We ran r2SCAN+D3(BJ) on a sheet of monoclinic ordered SnS₁.₅Se₀.₅ [C2/m] (2 monolayers) and found that its cleavage energy Ecl is 0.3 J/m².

When a sheet of Ga2TeSe [R3m] (2 layers) is calculated with PET-MAD-S 1.6+D3(BJ) (machine-learned potential), the cleavage energy Ecl is 0.3 J/m².

We ran PBE+D3(BJ) on a sheet of trigonal vanadium diselenide [P3̄m1] (4 monolayers) (remark: not the ground state) and found that its cleavage energy Ecl is 0.6 J/m².

When a sheet of rhombohedral zinc thioaluminate [R3m] (number of layers: 1) is calculated with revPBE+D3(BJ), the cleavage energy Ecl is 1.1 J/m².

When a sheet of 3R-MoSSe [R3m] (2 monolayers) is calculated with PBE+D3(BJ), the cleavage energy Ecl is 0.6 J/m².

We ran SevenNet-0+D3(BJ) (machine-learned potential) on a sheet of monoclinic Ga₅InTe₆ [Cm] (2 monolayers) and found that its cleavage energy Ecl is 0.3 J/m².

When a sheet of β-hafnium nitride bromide (3 monolayers) is calculated with PET-OMat-S+D3(BJ) (machine-learned potential), the cleavage energy Ecl is 0.3 J/m².

When a sheet of monoclinic S₄SnZr [P2/m] (number of layers: 1) is calculated with LDA, the cleavage energy Ecl is 0.3 J/m².

We ran PBE+rVV10L on a sheet of GeP [C2/m] (2 layers) (remark: doubtful: it includes the strain energy of another functional's geometry) and found that its cleavage energy Ecl is 0.7 J/m².

When a sheet of SiC [P-6m2] (1 layer) is calculated with rev-vdW-DF2, the cleavage energy Ecl is 0.4 J/m².

We ran PBE+D3(BJ) on a sheet of 1T-titanium diselenide [P3̄m1] (4 monolayers) and found that its cleavage energy Ecl is 0.6 J/m².

When a sheet of CdI2-type magnesium iodide (number of layers: 1) is calculated with PBE+D3(BJ), the cleavage energy Ecl is 0.2 J/m².

We ran r2SCAN+D4 on a sheet of tetradymite-type Sb₂SeTe₂ [R3̄m] (2 monolayers) and found that its cleavage energy Ecl is 0.3 J/m².

When a sheet of graphite (carbon) [P6₃/mmc] (2 monolayers) is calculated with r2SCAN+rVV10, the cleavage energy Ecl is 0.4 J/m².

We ran PBE+D3(BJ) on a sheet of rhombohedral SbScSe₂Te [R3m] (number of layers: 1) and found that its cleavage energy Ecl is 0.5 J/m².

When a sheet of orthorhombic ordered W₀.₅Mo₀.₅Te₂ [Pmn2₁] (number of layers: 1) is calculated with PBE+D3(BJ), the cleavage energy Ecl is 0.6 J/m².

We ran SevenNet-0+D3(BJ) (machine-learned potential) on a sheet of rhombohedral SSb₂Te₂ [R3m] (2 monolayers) and found that its cleavage energy Ecl is 0.4 J/m².

We ran MACE-MPA-0+D3(BJ) (machine-learned potential) on a sheet of Ga2SeS [R3m] (3 layers) and found that its cleavage energy Ecl is 0.3 J/m².

We ran LDA on a sheet of 4H-CdI2 [P63mc] (3 layers) and found that its cleavage energy Ecl is 0.1 J/m².

We ran LDA on a sheet of rhombohedral NTe₂TiZr [R3m] (2 monolayers) and found that its cleavage energy Ecl is 0.2 J/m².

When a sheet of monoclinic NbS₄W [Pm] (2 monolayers) is calculated with PBE+D3(BJ), the cleavage energy Ecl is 0.6 J/m².

When a sheet of In2SeS [P3m1] (2 layers) is calculated with PBE+D3(BJ), the cleavage energy Ecl is 0.3 J/m².

When a sheet of trigonal bismuth telluroiodide [P3m1] (2 monolayers) is calculated with PBE+D3(BJ), the cleavage energy Ecl is 0.3 J/m².

We ran PET-OMAD-S+D3(BJ) (machine-learned potential) on a sheet of β-GaS [P63/mmc] (4 layers) and found that its cleavage energy Ecl is 0.5 J/m².

We ran r2SCAN+D3(BJ) on a sheet of rhombohedral indium sulfide [R3̄m] (2 monolayers) and found that its cleavage energy Ecl is 0.3 J/m².

When a sheet of rhombohedral antimony trisulfide [R3̄m] (2 monolayers) is calculated with PET-MAD-S 1.6+D3(BJ) (machine-learned potential), the cleavage energy Ecl is 0.4 J/m².

When a sheet of hexagonal ordered In₀.₅Ga₀.₅S [P6₃mc] (3 monolayers) is calculated with r2SCAN+D4, the cleavage energy Ecl is 0.2 J/m².

We ran PBE+D3(BJ) on a sheet of monoclinic ordered InSe₀.₇₅S₀.₂₅ [Cm] (number of layers: 1) and found that its cleavage energy Ecl is 0.3 J/m².

When a sheet of rhombohedral ordered In₀.₅Ga₀.₅Se [R3m] (number of layers: 1) is calculated with PBE+D3(BJ), the cleavage energy Ecl is 0.3 J/m².

When a sheet of BiSbS3 [P21/m] (2 layers) is calculated with PBE+D3(BJ), the cleavage energy Ecl is 0.3 J/m².

When a sheet of rhombohedral NbSSe [R3m] (number of layers: 1) is calculated with PBE+D3(BJ), the cleavage energy Ecl is 0.6 J/m².

We ran PBE+D3(BJ) on a sheet of monoclinic arsenic trisulfide [P2₁/c] (2 monolayers) and found that its cleavage energy Ecl is 0.4 J/m².